First-principles data

## PtNiZn2, (110) film, about 9 Å thick ({101} on the underlying tetragonal axes), with Pd for the outermost Ni
PBEsol results
remark: doubtful
electronic density of states near the Fermi level (within about 0.2 eV): 0.323 states/eV per atom

## Al2 As1 Ga1 Sb2 in No. 6, neutral As vacancy defect (VAs) (next to 2 Al and 2 Ga), 24-atom cell
SCAN results
remark: doubtful: the moment doesn't fit the electron count, so bands are partly filled on this k-mesh
total magnetic moment per cell: 0.781 μB
largest single-site spin moment (m_max): 0.091 μB

## Ge1 Ni1 Ti1 V1 in No. 31, (100) face, 4.2 Å film
optB86b-vdW results
electronic density of states near the Fermi level (within about 0.2 eV): 1.197 states/eV per atom

## Li2PdAl in F-43m
vdW-DF-cx results
remark: doubtful
electronic density of states near the Fermi level (within about 0.4 eV): 0.374 states/eV per atom

## Mg3 S4 Zn1 in No. 221, neutral native Zn interstitial (Znᵢ), 32-atom cell, from the pure elements
PBE results
E_f: 2.0 eV

## Cl2 Hf1 N2 Ti1 in No. 11, ultrathin sheet, 2 layers
PBE+D3(BJ) results
ionization energy: 6.3 eV

## As2 Ga3 In1 P2 in No. 42
GFN1-xTB (tight binding) results
polycrystalline shear wave velocity: 2.588 km/s
elastic Debye temperature θD: 299.9 K

## C1 Sn1 Te1 Zn1 in No. 160, (112̄0) face, 5.7 Å film
WC results
surface energy σ: 0.5 J/m²

## Cu1 O2 Sr1 in No. 63, (001) face, 5.9 Å film
PET-MAD-S 1.6 (machine-learned potential) results
surface energy σ: 1.1 J/m²

## S1 Sb2 Te2 in No. 160
r2SCAN+rVV10 results
mh* (harmonic average over directions): 0.121 m_e

## cubic SrF₂ in No. 225, (110) face, 6.1 Å film
PBEsol results
EA: 0.9 eV

## ZrTiN2O in Cc
PBE results
polycrystalline shear wave velocity: 4.076 km/s
elastic Debye temperature θD: 595.5 K